Computed values

- H-phase Ti2AlC, Ge-on-C substitution (Ge_{C}), 1 out of 8: DFT-r2SCAN substitution energy 4.25 eV
- Ac2O3 (P-3m1), N-on-O substitution (N_{O}) (6-fold site), 1 out of 27: DFT-HSE06 substitution energy 5.28 eV
- CuCNS (P6_3mc), Nb-on-Cu substitution (Nb_{Cu}), 1 out of 8: DFT-HSE06 substitution energy 2.71 eV
- Sr2TeH2 (I4/mmm), I-on-Te substitution (I_{Te}), 1 out of 9: r2SCAN+SOC substitution energy 0.97 eV
- TiSi3C4 (Amm2), Hf-on-Ti substitution (Hf_{Ti}), 1 out of 6: SevenNet-0 (machine-learned potential) substitution energy 0.40 eV
- Hf2Ge (I4/mcm), Y-on-Hf substitution (Y_{Hf}), 1 out of 16: SOGGA (remark: doubtful: it includes the strain energy of another functional's geometry) substitution energy 0.74 eV
- B2 VRu (Pm-3m), Pt-on-vanadium substitution (Pt_{V}), 1 out of 16: DFT-r2SCAN substitution energy -0.47 eV
- CuTi2Sb3 (P-4m2), As substituting for Sb (5-fold site), 1 in 12: DFT-r2SCAN substitution energy -0.40 eV
- In5NAs3Sb (R3m), Si-on-Sb substitution (Si_{Sb}), 1 out of 4: DFT-HSE06 substitution energy 0.77 eV
- Sc6P3As2Sb (P-1), Hf-on-Sc substitution (Hf_{Sc}) (next to 2 As, 3 P and 1 Sb), 1 out of 18: PET-OMat-S (machine-learned potential) substitution energy 0.35 eV
- Ga7Te10 (R32), Mo substituting for Te (site 2 of 5), 1 in 20: DFT-r2SCAN substitution energy 4.04 eV
- O1-NiO2 (P-3m1), P substituting for O, 1 in 18: SOGGA (remark: doubtful: it includes the strain energy of another functional's geometry) substitution energy -1.92 eV
- α-TiAu, Pt-on-Au substitution (Pt_{Au}), 1 out of 16: OFR2 (remark: doubtful: it includes the strain energy of another functional's geometry) substitution energy -0.71 eV
- Y2PdSe (R-3m), Te substituting for Se, 1 in 7: DFT-HSE06 (remark: doubtful: it includes the strain energy of another functional's geometry) substitution energy 0.78 eV
- rocksalt GaTe, Sn-on-Ga substitution (Sn_{Ga}), 1 out of 27: DFT-PBEsol substitution energy 0.20 eV
- ZrRuNiIn (F-43m), vanadium-on-Zr substitution, 1 out of 8: r2SCAN+SOC substitution energy 1.38 eV
- Ca2RuSi2 (C2/m), Ga-on-Si substitution (Ga_{Si}) (3-fold site), 1 out of 12: DFT-r2SCAN substitution energy 0.56 eV
- Ba2ZnO3 (C2/c), Ge-on-Zn substitution (Ge_{Zn}), 1 out of 4: DFT-r2SCAN substitution energy 1.06 eV
- wolframite-type ScNbO4 (P2/c), Ag substituting for Sc, 1 in 4: DFT (LDA) (remark: doubtful: it includes the strain energy of another functional's geometry) substitution energy 10.50 eV
- Mo2RuSe4 (P-1), Te-on-Se substitution (Te_{Se}) (site 4 of 4), 1 out of 16: DFT-r2SCAN substitution energy 0.67 eV
- MgNi2P2 (I4/mmm), Mn-on-Ni substitution (Mn_{Ni}), 1 out of 10: DFT-r2SCAN substitution energy 0.46 eV
- La2ScRh4Si3 (C222), Ag-on-Rh substitution (Ag_{Rh}) (site 2 of 3), 1 out of 12: DFT-r2SCAN substitution energy 2.29 eV
- tetragonal SrHfO3, Lu-on-Sr substitution (Lu_{Sr}), 1 out of 6: PET-OMat-S (machine-learned potential) (remark: doubtful: the cell's symmetry or starting geometry may have kept it from a lower structure) substitution energy 1.04 eV
- MgAgZn (P-6m2), Cd-on-Zn substitution (Cd_{Zn}), 1 out of 12: PET-MAD-S 1.6 (machine-learned potential) substitution energy 0.20 eV